Calculated properties

Within HISS + transition-state theory with a kT/h prefactor, a Si dangling bond (backed by three C) near the interface of SiO2 on the polar faces of 4H-SiC (0.8 Å into the 4H-SiC from interface 1, the Si face, (0001), of 4H-SiC against SiO2, total charge +1, reaction: Si-H + H in a bond of the channel → bare Si + H2) (remark: one path at one site in one model; the H2 is bound to the site; an end point may not be fully relaxed; the same calculation in HSE06 missed its lab check) is found to have a log10 of the zero-point-corrected forward rate per second (at 125 °C) of 6.1, a log10 of the zero-point-corrected forward rate per second (at 400 °C) of 9.1, a log10 of the zero-point-corrected reverse rate per second (at 125 °C) of 1.0 and a log10 of the zero-point-corrected reverse rate per second (at 400 °C) of 6.1. A Si dangling bond (backed by three Si, a centre of the Pb family) near the interface of Si(001)/SiO₂ interface, model 3 (0.9 Å into the Si from interface 1, total charge 0, reaction: Si• + H2 → Si-H + H) was studied in r2SCAN + transition-state theory with a kT/h prefactor (remark: one path at one site in one model; the released atom ends up bonded, not free; the same calculation in HSE06 missed its lab check), where its log10 of the zero-point-corrected forward rate per second (at 125 °C) equals 0.3, its log10 of the zero-point-corrected forward rate per second (at 400 °C) equals 5.7, its log10 of the zero-point-corrected reverse rate per second (at 125 °C) equals 6.5 and its log10 of the zero-point-corrected reverse rate per second (at 400 °C) equals 9.4. a regular near-interface Si–Si bond in SiO₂/Si₀.₇₅Ge₀.₂₅(001) (Si₀.₇₅Ge₀.₂₅ pseudomorphic to Si) (1.6 Å into the Si0.75Ge0.25 from interface 1, total charge 0, reaction: Si-Si + NH3 → Si-NH2 + H-Si) was studied in HISS + transition-state theory with a kT/h prefactor (remark: one path at one site in one model; the bonds that change differ from those named; the start differs between HSE06 and r2SCAN; not checked against measurements), where its log10 of the zero-point-corrected forward rate per second (at 125 °C) equals -20.0 and its log10 of the zero-point-corrected forward rate per second (at 400 °C) equals -6.3.